Calculations on NdIr2 [Fd-3m] with PBE yield a mass density of 15.43 g/cm^3, an E_hull (compound itself excluded from the hull) of -120 meV per atom and a DOS at E_F of 0.47 per eV per atom.
Calculations on tetragonal Eu2NiWO6 [I4/m] with r2SCAN yield a mass density of 8.85 g/cm^3, an E_hull (compound itself excluded from the hull) of 34 meV per atom and an E_coh of 6.02 eV/atom.